First-principles data

PET-OMat-S (machine-learned potential) run on orthorhombic CoFeCrYC in Pmmm, -4.5% (001) biaxial strain finished: elastic strain energy = 53.58 meV/atom, ⟨σ_∥⟩ (tension positive) = -17.28 GPa
r2SCAN run on tetragonal SnHfS4 in P-4m2 finished: theoretical bandgap = 1.47 eV
HSE06 run on KAlHfTiO6 in F-43m finished: density of electronic states g(E) within roughly 0.2 eV on either side of the Fermi level = 0.277 states/eV per atom
rVV10 run on orthorhombic UO2Br in Cmcm, +2.4% strain along [100], no Poisson relaxation finished: nearest-neighbor distance averaged over all atoms = 2.360 Å, shortest Br nearest-neighbour distance = 2.983 Å, first-shell Br bond distance (max.) = 3.059 Å
PBEsol run on rhombohedral La5As4Sb in R-3m finished: theoretical bandgap = 0.00 eV
r2SCAN run on monoclinic Sn2C7Si in Cm finished: formation enthalpy = 0.90 eV/atom
v2-sregTM run on hexagonal Co3Si in P63/mmc, +3% axial strain in the [1-100] direction finished: density of electronic states g(E) within roughly 0.2 eV on either side of the Fermi level = 1.002 states/eV per atom
DD-PBE0 run on trigonal AlGaPAs in P3m1 finished: theoretical bandgap = 1.69 eV